Computed values

Compound, Space group, System, Functional, Remark, Result
BaMg2Pt2, I4/mmm, "(103)-oriented surface, terminated by Mg over Pt", r2SCAN, -, outward displacement of the outermost Mg atoms relative to the slab centre -0.09 angstrom
BaSr2O3, P-3m1, "vacancy on the oxygen sublattice (V_O), site 2d at 1/3 2/3 0.82", r2SCAN with HSE06 band edges, further charges may be stable, unpaired-spin count for q = +2 0.00; unpaired-spin count for q = +1 1; unpaired-spin count for q = 0 0.00
MgSb2O4, P42/mbc, Li on Mg's site, r2SCAN with HSE06 band edges, further charges may be stable, acceptor ionization energy (0/−) 0.77 eV; acceptor level (0/−) below E_c 2.65 eV
LaNiRuSi2, I-4m2, "(001) surface, ending in half a plane of La over Si", r2SCAN, -, outward displacement of the outermost La atoms relative to the slab centre -0.33 angstrom
CdGaPS, R3m, "Ga on Cd's site, in the growth that favours it most", r2SCAN with HSE06 band edges, -, E_form (E_F at midgap) -0.15 eV
monoclinic HfO2, P21/c, "diffusion of interstitial hydrogen, 1+ charge state", r2SCAN, -, "2D migration barrier in the (1 0 0) plane 0.53 eV; E_m (3D, upper bound) 1.46 eV"
MnGeS4, C2/m, -, r2SCAN+rVV10, -, energy above hull (E_hull) 58 meV/atom; cohesive energy (E_coh) 3.85 eV atom⁻¹; density ρ 3.71 g/cc
Sc4ZrN5, Immm, "(001)-oriented surface, terminated by half a layer of ZrN over ScN", r2SCAN, -, scalar surface stress ½ Tr f (positive if tensile) 1.2 N/m
CaCu5-type SrCu5, P6/mmm, "(10-11)-oriented surface, terminated by Cu over Cu and Cu and, on the other side, terminated by SrCu2 over Cu", r2SCAN, -, mean E_surf 1.23 J/m^2; tensile surface stress averaged over both faces and all in-plane directions 1.3 N/m
ZnFeSnO4, Imma, "(101)-oriented surface, terminated by half a layer of Fe over Zn", r2SCAN, -, outward displacement of the outermost Fe atoms relative to the slab centre -0.14 angstrom
delafossite CuRhO2, -, "magnesium at the copper position (Mg_Cu), in the growth that favours it most", r2SCAN with HSE06 band edges, further charges may be stable, formation energy in the +1 charge state with the Fermi level at the valence band maximum 1.21 eV; formation energy in the 0 charge state with the Fermi level at the valence band maximum 3.40 eV
LaNi2As2, P4/nmm, "(100)-oriented surface, terminated by LaNi2As2 over LaNi2As2", r2SCAN, -, electron work function 3.91 eV